Crystal & Symmetry & System & Method & Remark & Result \\
\hline
dried amorphous SiO2, with strained, exposed Si and 1.4 free OH per nm² & - & C atom (bonded to 2 H, C and S) of intact adsorbed HexSH, coverage 0.69 per nm² & r2SCAN on r2SCAN+rVV10 geometries & one small patch, and a learned potential made the glass; the surface is metastable, as it has a lower form & ground-state Bader charge of C -0.11 e; Bader charge on C in the core-hole state, including the charge of the hole -1.07 e; ΔN$_{Bader}$ of the adsorbate (core-hole state minus ground state, overestimates charge transfer) 0.12 \\
Ru(0001) with a quarter monolayer of atomic oxygen adsorbed at hcp hollows in a (2×2) arrangement & - & C atom (bonded to H and 2 N; C-N 1.34 Å) of intact adsorbed 1,2,4-triazole, coverage 0.99 per nm² & r2SCAN on r2SCAN+rVV10 geometries & - & ground-state Bader charge of C 1.06 e; Bader charge on C in the core-hole state, including the charge of the hole -0.23 e; ΔN$_{Bader}$ of the adsorbate (core-hole state minus ground state, overestimates charge transfer) 0.64 \\
bare Si(100), with buckled dimers (p(2×2)) & - & C atom (in C6H16NSi; bonded to 3 H and C; one of 4 alike) of reacted SiH3(NiPr2) (split into C6H16NSi (on Si) and H (on Si)), coverage 0.85 per nm² & r2SCAN on r2SCAN+rVV10 geometries & other products may be lower & ground-state Bader charge of C 0.07 e; Bader charge on C in the core-hole state, including the charge of the hole -1.09 e; ΔN$_{Bader}$ of the adsorbate (core-hole state minus ground state, overestimates charge transfer) 0.29; difference between the highest and lowest initial-state C 1s shifts of like atoms 0.20 eV \\
InGaZnO$_4$ (amorphous, bare surface) & - & C atom (bonded to 3 H and C; C-C 1.51 Å) of intact adsorbed AlMe2(OiPr), coverage 0.86 per nm² & r2SCAN on r2SCAN+rVV10 geometries & one small patch, and a learned potential made the glass & ground-state Bader charge of C 0.02 e; Bader charge on C in the core-hole state, including the charge of the hole -1.13 e; ΔN$_{Bader}$ of the adsorbate (core-hole state minus ground state, overestimates charge transfer) 0.11 \\
bare monoclinic HfO2(001) & - & C atom (bonded to H and 2 C; one of 5 alike) of intact adsorbed aniline, coverage 0.95 per nm² & r2SCAN on r2SCAN+rVV10 geometries & the surface is metastable, as it has a lower form & ground-state Bader charge of C 0.04 e; Bader charge on C in the core-hole state, including the charge of the hole -1.24 e; ΔN$_{Bader}$ of the adsorbate (core-hole state minus ground state, overestimates charge transfer) 0.10; difference between the highest and lowest initial-state C 1s shifts of like atoms 0.16 eV \\
4H-SiC & - & defect pair of a carbon antisite on the silicon site and interstitial hydrogen (C$_{Si}$–H$_{i}$), 4H polytype, charge -1, on the Si site with 4 C at 1.88 to 1.89 Å & DFT-r2SCAN & - & q$_{Bader}$(C) for one atom 0.6 Å from the defect center -0.15 e; C Bader charge (mean of 3 atoms, 1.8 Å from defect centre) -2.04 e; q$_{Bader}$(C) for one atom 2.1 Å from the defect center -2.57 e; 3-atom average QTAIM charge for the lower-valued of 2 kinds of Si site 3.0 Å from the defect centre 2.70 e; mean net Bader charge of 3 silicon atoms located 3.0 Å from the center of the defect (algebraically higher of 2 site types there) 2.76 e; q$_{Bader}$(C) for one atom 3.1 Å from the defect center -2.73 e \\
Mo(110), with half a layer of O in threefold hollows (2×1) & - & C atom (in C6H6, which has no bond to the surface; bonded to H and 2 C; one of 6 alike) of reacted (benzene)(1,3-cyclohexadiene)ruthenium (split into C6H8Ru (on Mo and O) and C6H6 (with no bond to the surface)), coverage 0.89 per nm² & r2SCAN on r2SCAN+rVV10 geometries & other products may be lower; a charge-transfer final state, so the main line may lie higher & Bader charge on C in the core-hole state, including the charge of the hole -1.28 e; ΔN$_{Bader}$ of the adsorbate (core-hole state minus ground state, overestimates charge transfer) 0.61 \\
gaseous isopropoxodimethylgallium (GaMe2(OiPr)) & - & C atom (bonded to 3 H and Ga; one of 2 alike), isolated molecule & r2SCAN on r2SCAN+rVV10 geometries & - & ground-state Bader charge of C -0.43 e; Bader charge on C in the core-hole state, including the charge of the hole -1.22 e; difference between the highest and lowest initial-state C 1s shifts of like atoms 0.14 eV \\
β-Si3N4(0001) with 6.0 F and 6.0 NH per nm² & - & C atom (in C4H10AlO; bonded to 3 H and C; one of 2 alike) of reacted AlMe2(OiPr) (split into C4H10AlFO (with F from the slab, on F) and CH3 (on Si)), coverage 0.67 per nm² & r2SCAN on r2SCAN+rVV10 geometries & other products may be lower & ground-state Bader charge of C 0.03 e; Bader charge on C in the core-hole state, including the charge of the hole -1.08 e; ΔN$_{Bader}$ of the adsorbate (core-hole state minus ground state, overestimates charge transfer) 0.05; difference between the highest and lowest initial-state C 1s shifts of like atoms 0.15 eV \\
Ir(111) with a quarter monolayer of O adsorbed at fcc hollows in a (2×2) pattern & - & C atom (bonded to 3 H and Pt; 4.3 Å above the adsorbate-free surface's top heavy atom; one of 2 alike) of intact adsorbed Pt(MeCp)Me3, coverage 0.98 per nm² & r2SCAN on r2SCAN+rVV10 geometries & a charge-transfer final state, so the main line may lie higher & Bader charge on C in the core-hole state, including the charge of the hole -1.03 e; ΔN$_{Bader}$ of the adsorbate (core-hole state minus ground state, overestimates charge transfer) 0.62 \\
clean (110) surface of RuAl & - & C atom (bonded to 3 H and O) of intact adsorbed SiMe3(OMe), coverage 1.00 per nm² & r2SCAN on r2SCAN+rVV10 geometries & at best metastable, as a reacted form is lower & ground-state Bader charge of C 0.47 e; Bader charge on C in the core-hole state, including the charge of the hole -0.60 e; ΔN$_{Bader}$ of the adsorbate (core-hole state minus ground state, overestimates charge transfer) 0.40 \\
CoAl & No. 221 & carbon interstitial migration, at the highest saddle for diffusion in three dimensions, C next to 4 Co and 2 Al & DFT-r2SCAN & run without spin, though r2SCAN would give the crystal moments & q$_{Bader}$(C) -1.85 e; volume of the C atom's Bader basin 10.8 Å3 \\
hydroxyl-covered (0001) face of alpha-Al$_2$O$_3$ bearing 15.3 bridged OH groups per square nanometre & - & C atom (in C3H7AlO; bonded to 3 H and C; one of 2 alike) of the adsorbed product of the step O-H* + O-AlMe(OiPr)* → (O)2Al(OiPr)* + CH4 (earlier: AlMe2(OiPr) monomer binds at O-H and loses Me as CH4), coverage 0.73 per nm² & r2SCAN on r2SCAN+rVV10 geometries & the product may have lower forms & ground-state Bader charge of C 0.05 e; Bader charge on C in the core-hole state, including the charge of the hole -1.10 e; ΔN$_{Bader}$ of the adsorbate (core-hole state minus ground state, overestimates charge transfer) 0.06; difference between the highest and lowest initial-state C 1s shifts of like atoms 0.09 eV \\
clean Al(111) surface & - & C atom (in C8H10O2Ru; bonded to 3 H and C; one of 2 alike) of the adsorbed product of the step Ru(dmbd)(CO)3 → Ru(dmbd)(CO)2* + CO* (dmbd = 2,3-dimethylbutadiene), coverage 0.91 per nm² & r2SCAN on r2SCAN+rVV10 geometries & the product may have lower forms & ground-state Bader charge of C 0.01 e; Bader charge on C in the core-hole state, including the charge of the hole -1.14 e; ΔN$_{Bader}$ of the adsorbate (core-hole state minus ground state, overestimates charge transfer) 0.60 \\
clean Rh(111) surface & - & C atom (in C6H14NSi; bonded to H, N and 2 C; one of 2 alike) of reacted SiH3(NiPr2) (split into C6H14NSi (on Rh) and 3 × H (on Rh)), coverage 1.01 per nm² & r2SCAN on r2SCAN+rVV10 geometries & other products may be lower & ground-state Bader charge of C 0.41 e \\
bare CoSi2(111), ending in a Si-Co-Si trilayer & - & C atom (bonded to 3 H and N; one of 4 alike) of intact adsorbed Hf(NEtMe)4, coverage 0.91 per nm² & r2SCAN on r2SCAN+rVV10 geometries & - & ground-state Bader charge of C 0.30 e; Bader charge on C in the core-hole state, including the charge of the hole -0.83 e; ΔN$_{Bader}$ of the adsorbate (core-hole state minus ground state, overestimates charge transfer) 0.53; difference between the highest and lowest initial-state C 1s shifts of like atoms 0.09 eV \\